First-principles data

Crystal & Method & Remark & Activation barrier from the adsorbed reactant [eV] \\
\hline
the reaction CHCHCCH(O)CH2CH2CC* → CCHCCH(O)CH2CH2CC* + H* on Ir(100) & optB88-vdW//rev-vdW-DF2 & the same calculation in rev-vdW-DF2 missed its lab check & 1.10 \\